Crystal & Space group & System & Theory & Remark & Result \\
\hline
Ti$_5$AlSb$_2$ & No. 140 & - & PET-OMAD-S (machine-learned potential) & - & lowest optical phonon at the zone centre (negative if imaginary) 78.11 cm⁻¹ \\
WMo$_2$C$_3$ & No. 189 & substitutional germanium on the carbon site, 1 in 18 & TM & - & density of states within about 0.4 eV of the Fermi level 0.234 states/eV per atom \\
EuRu$_2$As$_2$ & - & thin film exposing the (101) face, about 8 Å thick, with Sb for the outermost As & PBEsol+U & - & magnetic moment 1.42 μB per atom \\
Sc2Ni6Si & C2/m & - & HSE06 & - & density of states within about 0.2 eV of the Fermi level 0.326 states/eV per atom \\
AgCuIn2Te4 & I-42m & - & HSE06 & - & volume 32.3 Å³ per atom \\
Ga$_2$Al$_2$P$_3$Sb & No. 5 & neutral phosphorus-on-aluminum antisite, 32-atom cell & vdW-DF2 & - & net spin moment of the cell 0.001 μB; largest spin moment on one atom 0.000 μB \\
MgCd$_2$HgTe$_4$ & No. 160 & - & PBEsol & - & electron effective mass 0.04 electron masses \\
Cd$_4$HgZnSe$_6$ & No. 156 & substitutional copper on the cadmium site (site 3 of 4), 1 in 16 & HSE06 & doubtful: a missing or small moment may come from starting with too little spin, or none & theoretical widest gap near the Fermi level 0.934 eV; theoretical gap between filled and empty levels 0.000 eV; net spin moment of the cell 0.000 μB; largest spin moment on one atom 0.000 μB \\
Mn$_4$FeNi$_5$ & No. 123 & (1 0 1) surface, 10.7 Å film & PBEsol & - & work function 4.14 eV \\
Nb$_2$Mn$_3$Al & No. 194 & - & HSE06 & - & magnetic moment 1.40 μB per atom \\
HfPt$_6$Cu & No. 123 & neutral copper-on-platinum antisite (next to 4 Hf and 8 Pt), 32-atom cell, from the pure elements & BEEF-vdW & doubtful: it includes the strain energy of another functional's geometry & formation energy 0.36 eV \\
W2MnB2 & P4/mbm & neutral H interstitial, 30-atom cell & PBEsol+DMFT & not the ground state & largest lasting moment of a d shell in the paramagnet 1.831 μB; largest instantaneous moment of a d shell 2.476 μB \\
HfTi$_2$VN$_4$ & No. 99 & neutral nitrogen vacancy (next to 4 Hf, 1 Ti and 1 V), 32-atom cell, from the pure elements & PBEsol & doubtful: the cells may be in different spin or electronic states, so their differences needn't come from the stated change & formation energy 3.07 eV \\
CsCdZn3As3 & Pmm2 & neutral Cd interstitial, 32-atom cell, from the pure elements & PET-MAD-S 1.6 (machine-learned potential) & - & formation energy 1.68 eV \\
Pt$_5$Se$_8$Te$_2$ & No. 2 & substitutional antimony on the selenium site (site 1 of 4), 1 in 16 & r²SCAN+D3(BJ) & - & density of states within about 0.4 eV of the Fermi level 0.227 states/eV per atom \\
CaIn$_2$Bi$_2$ & No. 194 & - & PBEsol & - & elastic constant C44 16.69 GPa; Poisson's ratio (Hill average) 0.292; longitudinal speed of sound in a polycrystal 2.943 km/s; transverse speed of sound in a polycrystal 1.595 km/s; elastic Debye temperature 164.2 K \\
MgCdHg$_2$Te$_4$ & No. 111 & - & r²SCAN0 & - & theoretical widest gap near the Fermi level 1.847 eV; theoretical gap between filled and empty levels 1.847 eV \\
InGaP$_2$ & No. 166 & - & PBEsol & - & volume 22.8 Å³ per atom \\
SrPdRhGe2 & P4/nmm & neutral Ge-on-Rh antisite, 30-atom cell, from the pure elements & r2SCAN & doubtful & formation energy 1.83 eV \\
Cu$_8$Sb & - & thin film exposing the (110) face, about 11 Å thick & MS1 & - & density of states within about 0.2 eV of the Fermi level 0.302 states/eV per atom \\
anticotunnite Mg$_2$Si & - & substitutional arsenic on the silicon site, 1 in 16 & PBEsol & - & substitution energy -1.22 eV \\
Mg$_2$CoCu$_3$O$_6$ & No. 6 & - & PBEsol & doubtful: the cell and its end members may not have kept one structure & energy of mixing from MgCu2O3 and MgCo2O3 in the Pmmn structure 2.977 meV/atom \\
Cd$_4$ZnSe$_2$Te$_3$ & No. 5 & substitutional iodine on the tellurium site (site 3 of 3), 1 in 9 & HSE06 & - & theoretical widest gap near the Fermi level 1.276 eV; theoretical gap between filled and empty levels 0.000 eV \\
LuScS$_2$Br$_2$ & No. 25 & 2D sheet, 1 layer & optB88-vdW & doubtful & electron effective mass 0.96 electron masses \\
tetragonal Ni$_{2}$PdIrSi$_{2}$ & No. 99 & substitutional Ge on the Si site (next to 1 Ir, 4 Ni and 4 Pd), 1 of 8 replaced & r2SCAN & - & substitution energy 0.80 eV \\
Ba$_2$Pd$_3$AgIn$_4$ & No. 21 & neutral palladium vacancy (4-fold site), 30-atom cell, from the pure elements & LDA & doubtful: it includes the strain energy of another functional's geometry & formation energy 1.17 eV \\
CaPtGa$_2$ & No. 63 & - & PET-OMAD-S (machine-learned potential) & - & lowest optical phonon at the zone centre (negative if imaginary) 78.36 cm⁻¹ \\
Li$_4$Cl$_3$Br & No. 221 & substitutional mercury on the lithium site (next to 6 Cl), 1 in 16 & r2SCAN & - & net spin moment of the cell 1 μB; largest spin moment on one atom 0.435 μB \\
GdFe2B2 & I4/mmm & (100) surface, 7.2 Å film & r2SCAN & - & work function 4.29 eV \\
cubic double perovskite Sr$_2$AlNbO$_6$ & - & substitutional lead on the aluminum site, 1 in 4 & r²SCAN+rVV10 & - & substitution energy 9.21 eV \\
La$_2$PtSe & No. 194 & - & rev-vdW-DF2 & - & density of states within about 0.2 eV of the Fermi level 0.483 states/eV per atom \\
FeNi$_2$ & No. 139 & - & EAM (force field) & - & bulk modulus 278 GPa \\